At the r2SCAN+D3(BJ) level, the Li₂HCl (112̄0) surface (space group R3̄m) (5.0 Å slab) shows an electron affinity of 1.34 eV.
According to rev-vdW-DF2, VNb₃O₁₀ (space group Pm) has a volume of 12.5 Å³ per atom.
At the rev-vdW-DF2 level, a neutral Ga vacancy (8-fold site) in BaMg6Ga4 (space group P-6m2) (33-atom cell) shows a density of states within about 0.4 eV of the Fermi level of 0.327 states/eV per atom.
At the BLYP level, the (010) surface of TiMo (space group Pmmn) (6.7 Å film) (remark: doubtful: it includes the strain energy of another functional's geometry) shows a surface energy of 1.93 J/m².
According to r2SCAN, Au substituting for Mg in Ca2MgSi2O7 (space group P-421m) (1 in 4) has a net spin moment of the cell of 1 μB and a largest spin moment on one atom of 0.345 μB.
According to HSE06, the A15 elemental chromium (111) surface (5.5 Å slab) has a work function of 3.68 eV. In the lab, Cr (Im-3m) shows a work function of 4.6 eV (average value).
According to HISS, the W₂NbTa (110) surface (space group Fm3̄m) (9.1 Å slab) (remark: doubtful: it includes the strain energy of another functional's geometry) has a surface energy of 3.30 J/m².
According to HSE06, the (100) surface of Sc5Sb4S (space group I4/mmm) (6.0 Å film) has a work function of 3.92 eV.